With DFT-r2SCAN, we obtain for cubic Ta₂WOs(110) in Fm3̄m an E_surf of 3.28 J m⁻².

Calculations on rhombohedral Sb₂Te₃(0001) in R3̄m with r2SCAN+rVV10 yield an E_surf of 0.17 J m⁻².

Calculations on monoclinic Gd₃SbO₃(312̄) in C2/m with DFT-r2SCAN yield an E_surf of 0.86 J m⁻².

With DFT-r2SCAN, we obtain for tetragonal Dy₅AuTl₄(105) in P4/mmm an E_surf of 0.90 J m⁻².

With DFT-r2SCAN, we obtain for orthorhombic TcFe₆Si(021) in Cmmm an E_surf of 2.34 J m⁻².

With DFT-r2SCAN, we obtain for orthorhombic Tb₃Au₃Ga₈(112) in Immm an E_surf of 1.03 J m⁻².

Calculations on the (112) surface of ZrNi2Si2 in I4/mmm (no spin) with DFT-r2SCAN yield an E_surf of 2.11 J m⁻².

Calculations on the (110) surface of L12 Ni3Pt in Pm-3m with DFT-r2SCAN yield an E_surf of 2.26 J m⁻².